First-principles data

InAl3As4 (P-43m), aluminum-site zirconium (ZrAl), chemically ordered alloy, elemental reservoirs (Δμ_i = 0 for all species) by rev-vdW-DF2 with HSE06 band edges (remark: not checked against measurements) → midgap formation energy 0.93 eV, favored charge state for the Fermi level at the gap center 1 e
low-density non-crystalline SiO2, reaction Si-O + NH3 → Si-NH2 + H-O of one molecule with one Si-O bond, reactant geometry with the molecule by one typical bond, r(Si–O) = 1.63 Å, θ(Si–O–Si) = 127°, CN(attacked Si) = 4 O, CN(leaving O) = 2 Si by r2SCAN+rVV10 (remark: the glass is a bond-switching model; other bonds change too) → Si···O separation of the attacked centre and the leaving atom 1.64 Å, distance of the molecule's nitrogen atom from the attacked silicon atom 3.64 Å, N(molecule)–H(transferred) distance 1.02 Å, distance of the transferred hydrogen atom from the leaving oxygen atom 2.35 Å
subsurface interstitial N under the Si-terminated ZrSi2(021) surface, axes c < a < b, the most weakly bound atom of an adsorbed layer of 4.9 N atoms/nm² (3 per cell), with the others left on the surface, most stable site up to 2.58 Å deep by r2SCAN+rVV10 on rescaled rev-vdW-DF2 geometries (remark: the same calculation in rev-vdW-DF2 missed its lab check on pure metals) → energy relative to adsorbed N 0.21 eV
amorphous In-Ga mixed oxide with a molar In-to-Ga ratio of 1:2, O atom (bonded to 2 In and 1 Ga; 3.23 Å from the defect) at an O vacancy (charge 0; the missing O was bonded to 2 In and 1 Ga; nearest metals In at 1.8 Å, Ga at 1.8 Å, In at 2.5 Å, Ga at 3.6 Å and Ga at 3.6 Å) by HSE06 on r2SCAN geometries (remark: such values missed their lab check; a learned potential made the glass) → C_Q (e²qQ/h) of ¹⁷O 6.11 MHz
HfC (hafnium carbide) (Fm-3m), dissolved Ru, Δμ_i ≤ 0 and vacancy E_f ≥ 0 as the only bounds on the rich limits, no limits from other compounds by r²SCAN (remark: this method missed its lab check; this route is in doubt) → Hf-rich equilibrium activation enthalpy of diffusion via V_Hf, with its most stable site as the zero of energy 11.73 eV, activation energy for Hf-vacancy-mediated diffusion at equilibrium under C-rich conditions, referenced to the most stable site 10.29 eV
gas-phase abstraction WH2Cp2 + F → WHCp2 + HF by ωB97X-D3(BJ) → activation entropy at 298 K and 1 bar relative to the separated reactants on the doublet surface -114.1 J/(mol K), zero-point vibrational energy contribution to the enthalpy of activation from separated reactants along the doublet path -0.8 kJ/mol
HfSi2 (hafnium disilicide) (Cmcm), C49, cell axes c < a < b, [010] tensile loading with transverse stresses relaxed to zero by r²SCAN → transverse strain along [100] at 15% tensile strain -2.7 %, transverse strain along [100] at 17.5% tensile strain -3.1 %, transverse strain along [100] at 20% tensile strain -3.4 %, transverse strain along [100] at 22.5% tensile strain -4.0 %, transverse strain along [100] at 25% tensile strain -4.6 %, transverse strain along [100] at 27.5% tensile strain -5.5 %
2-atom cobalt nucleus on the clean InP(110) surface, putative global minimum, including any reaction with the surface by PBEsol (remark: the same calculation in r2SCAN+rVV10 missed its lab check; an atom lies within the surface; it reacts with the surface, and a lower structure may well be missing) → E_b/n relative to isolated adatoms (positive = attractive) 0.57 eV
GaAs (gallium arsenide), arsenic–vacancy defect pair (AsGa–VGa), q = -2, S = 1/2, approximate Cs symmetry by PBEsol on HSE06 geometries → total spin population on the As atoms 0.78 electrons, total spin population on the Ga atoms 0.22 electrons
Al7BN8 (Cm), boron-site iron (FeB), atomically ordered alloy by r²SCAN → μ_Fe in the PAW sphere at defect charge state q = 0 3.90 μ_B, μ_Fe in the PAW sphere at defect charge state q = -1 3.45 μ_B
amorphous oxide with a metal composition of In:Ga:Zn = 2:1:2, In atom (bonded to 6 O at 2.14 to 2.29 Å), non-defective cell, melt-quench realization 7 by HSE06 on r2SCAN geometries (remark: such values missed their lab check, which had only other elements; a learned potential made the glass) → quadrupole coupling constant C_Q of ¹¹⁵In 102 MHz
the aqueous cleavage of the Si-N bond of SiF3-NHSiH3 (a cluster model of silicon nitride) by H3PO4, no further explicit waters, etchant at 1 mol/L, associative path by ωB97M-V/SMD//B3LYP-D4 (remark: this method missed its lab check; no saddle was found, so a constrained structure stands in for it) → electronic energy change from the separated reactants to the first transition state (forming the Si-O bond) -22.2 kJ/mol